Formula & Symmetry & Case & Method & Result & measured \\
\hline
Ba$_{3}$GaO$_{5}$ & I4/mcm, tetragonal & - & LAK & near-Fermi-level density of states (DOS, window half-width ≈ 0.4 eV) 1.045 states/eV per atom & - \\
InBiSb$_{2}$Se$_{2}$Te$_{4}$ & Pm, monoclinic & - & rVV10 & heat of formation -0.22 eV atom⁻¹ & - \\
ZrSSe & Pmn21 & - & vdW-DF3-opt2 & volume 24.2 Å³ per atom & - \\
germanium monosulfide (GeS) & Cmc2$_{1}$, orthorhombic & cell parameters taken from SnS & HSE06 & theoretical electronic band gap 2.22 eV & unstrained GeS (orthorhombic): band gap 1.6 eV (indirect) \\